Computed values

compound, symmetry, system, functional, length of the most stretched Zn–Te bond at 0% shear strain [Å], length of the most stretched Zn–Te bond at 1.4% shear strain [Å], length of the most stretched Zn–Te bond at 3.5% shear strain [Å], length of the most stretched Zn–Te bond at 7% shear strain [Å], length of the most stretched Zn–Te bond at 10.5% shear strain [Å], length of the most stretched Zn–Te bond at 14% shear strain [Å]
zinc telluride, "F-43m, no. 216", pure shear stress on the (111) plane in the [11-2] direction, r2SCAN meta-GGA, 2.648, 2.651, 2.654, 2.661, 2.668, 2.675